| Formula | Space group | Theory | Remark | E_form [eV atom⁻¹] |
|---|---|---|---|---|
| Cd1 Se2 Zn1 | P6_3mc, No. 186 | OFR2 | doubtful: it includes the strain energy of another functional's geometry | -0.68 |
| H1 Lu1 Se1 Te1 | Pm, No. 6 | PET-MAD-S 1.6+D3(BJ) (machine-learned potential) | - | -1.07 |
| B3 Ga1 P3 Sb1 | Cm, No. 8 | PET-OMat-S (machine-learned potential) | - | -0.09 |
| Cd1 Pb4 S6 Sn1 | P-3m1, No. 164 | N12 | - | -0.41 |
| F6 K1 Os1 | R-3m, No. 166 | DFT (r2SCAN) | - | -2.40 |
| Cu3 Ir1 | P-6m2, No. 187 | DFT-LDA | - | 0.10 |
| P2 Ru3 | P-3m1, No. 164 | DFT (PBEsol) | - | -0.54 |
| Cd4 Mg2 S1 Se3 Te2 | P1, No. 1 | PET-OMAD-S (machine-learned potential) | - | -0.69 |
| Ir1 Pt1 W2 | Pmmm, No. 47 | OFR2 | - | -0.24 |
| F6 In2 Mg1 Mn1 | Fm-3m, No. 225 | OFR2 | doubtful: it includes the strain energy of another functional's geometry | -2.39 |
| B1 Ru3 Ti1 | Pm-3m, No. 221 | DFT-LDA | - | -0.27 |
| P2 Y1 Zr1 | R-3m, No. 166 | hybrid DFT (HSE06) | - | -1.70 |